compound	space group	system	method	remark	result
monoclinic Ga2O3	-	Ge(Ga)–V(Ga) center, charge -1, spin 1/2, on the Ga site with 4 O at a mean 1.84 Å and the Ga site with 4 O at a mean 1.84 Å, about Cs symmetry, nucleus: Ge with 6 O at 1.84 to 1.95 Å, part of the defect, 3.82 Å from the atom with the most spin	r²SCAN on HSE06 geometries	this charge is never the stable one; the isotropic part lacks core polarization	isotropic ⁷³Ge hyperfine constant 0.79 MHz; ⁷³Ge axial hyperfine parameter b (defined by A∥ = a + 2b) -0.06 MHz
baddeleyite-type TiO2 with 2 Zr for Ti in 8 formula units	-	single quasirandom atomic arrangement, relaxed to σ_ij = 0	HSE06 on r²SCAN+rVV10 geometries	not checked against measurements; these methods wrongly put other TiO2 phases below rutile; the baddeleyite-type cell's phonons weren't tested	energy relative to rutile 77.8 meV per formula unit
NiSi (nickel silicide)	Pnma, no. 62	MnP-type, b < a < c, equibiaxial tensile strain in the (010) plane, relaxed along the plane normal	GGA-PBEsol	not checked against measurements; the functionals may not fail in the same way; not well converged with the k-mesh, so an early peak may not be real; the crystal gives way abruptly	biaxial σ_ideal (true stress, first peak) 2.78 GPa; in-plane equibiaxial strain ΔL/L_0 at the stress peak 2.8 %
amorphous oxide with a metal composition of In:Ga:Zn = 10:1:1	-	In atom (bonded to 6 O; 2.88 Å from the defect) at interstitial H (charge -1; as H on metal; nearest metals In at 1.9 Å, In at 2.3 Å, In at 2.9 Å, Ga at 3.1 Å and Ga at 3.4 Å)	r2SCAN meta-GGA	such values missed their lab check, which had only other elements; a learned potential made the glass; usually not the lowest form at this charge	¹¹⁵In quadrupolar coupling constant C_Q 211 MHz; electric field gradient asymmetry parameter 0.53
4H-SiC	-	O(C)–O(C) center, lowest-energy configuration for each charge state	HSE06 hybrid DFT	not checked against measurements	relaxation volume (charge state +2, electron reservoir at the VBM) 1.2 Å3; ΔV_rel (q = +2, E_F = E_C) 1.9 Å3; slope of defect formation energy vs. (001) biaxial tensile strain, charge state +2, Fermi level at VBM -147 meV/%; rate of change of the formation energy with uniaxial-stress tensile strain along [100], q = +2, Fermi energy at the valence band edge, lowest value over orientations -231 meV/%; maximum strain derivative of the defect formation energy over orientations, uniaxial tension along [100], charge state +2, Fermi level at the VBM 79 meV/%
the reaction H2* → 2 H* on Ir(111) precovered with 7.8 CH per nm²	-	1.03 nm² cell	r²SCAN+rVV10//rev-vdW-DF2	the same calculation in rev-vdW-DF2 missed its lab check on clean surfaces' barriers; a stray imaginary mode, so a lower structure may lie near; the saddle is mainly another motion than the bond's breaking	activation barrier relative to the adsorbed reactant 0.22 eV; reverse E_a relative to isolated adsorbed products 0.99 eV; apparent activation barrier, referenced to the gas-phase reactant 0.07 eV
bond scission in Ta(HF)(NH)F* to give Ta(NH)F* and HF* on the N-terminated ε-TaN(10-11) slab	-	-	rev-vdW-DF2	freeing the products takes more than this barrier; a reactant or product has no intact minimum	r(Ta···F) of the scissile bond in the transition structure 3.42 Å; magnitude of the TS imaginary frequency with the slab atoms held fixed 25 cm-1; net adsorbate charge at the transition state from Bader analysis 0.21 e; ZPE difference between transition state and initial state 0.07 eV
amorphous SiO2 with 4.1 OH per nm²	-	O atom (in a molecule with no bond to the surface; bonded to C; accepting an H bond from O) of intact adsorbed EtCOOH, coverage 0.69 per nm²	PBEsol ΔSCF on r²SCAN+rVV10 geometries	not checked against measurements; one small patch, and a learned potential made the glass; the surface is metastable, as it has a lower form	core-level O 1s binding-energy shift (relative to O bonded to C in gaseous EtCOOH) -0.42 eV
the aqueous cleavage of the Sn-O bond of Sn(OH)3-OIn(OH)2(H2O) (a cluster model of an oxide of In, Ga, Zn or Sn, such as IGZO or ITO) by HCl	-	3 further explicit waters, etchant at 1 mol/L, its parts already together, a path on which the metal first binds the new group	r²SCAN-D4/SMD//B3LYP-D4	this method missed its lab check; the change with temperature is unreliable; the metal has fewer neighbors than in many solids, so may react far more easily than its film; the metal may hold too few waters; ωB97M-V's barriers on metals are below measured ones; forms with a further bridge, which can be much lower, were left out	log10(k_Eyring/s⁻¹) per bond at 80 °C with 1 mol/L pre-associated etchant 3.7
pair of neutral Mn and Re atoms in vacuum	-	pair energy minus the sum of the isolated-atom energies, lowest state found	scalar-relativistic MP2	not checked against measurements; lacks spin-orbit coupling, which matters here	two-body interaction energy at 1.1 Å separation 73.15 eV
ZnO with dual cation substitution by Na (25%) and Ga (25%) in the layered-hexagonal (h-BN-type) phase, layers held planar	-	cell and ions relaxed to zero stress, single Zn24Na12Ga12O48 SQS cell	r²SCAN+rVV10	-	average QTAIM atomic charge of Zn 1.30 e; average QTAIM atomic charge of Na 0.85 e; average QTAIM atomic charge of Ga 1.93 e; average QTAIM atomic charge of O -1.34 e
H-covered 4H-SiC(000-1) with bilayer steps	-	reaction Cl(g) + H* → HCl(g) (abstraction by a radical) at a surface Si atom at a step's edge, 2.62 nm² cell	HSE06-D3(BJ)//r²SCAN+rVV10	not checked against measurements; a carrier lies partly on the slab's underside; the surface has already gained unpaired spins	reactant adsorption energy (negative if bound) -1.19 eV